First-principles data

- Cu3GeN (Pm-3m): N12 calculated VBM–CBM gap 0.00 eV
- chalcopyrite zinc tin diarsenide, -2.4% uniaxial deformation along [001]: PET-OMat-S+D3(BJ) (machine-learned potential) (remark: without LO-TO splitting) ω_max(Γ) 242 cm^-1